Computed values

| Formula | Space group | Method | Formation energy [eV per atom] |
|---|---|---|---|
| CdGeSe2 | P4/mmm | HSE06 hybrid DFT | -0.38 |
| Mg2Si2GeO8 | C2 | GGA-PBEsol | -2.57 |
| CoCaS2O8 | C2/m | GGA-PBEsol | -1.73 |
| Hg2Cd2Se2STe | Pm | r2SCAN meta-GGA | -0.46 |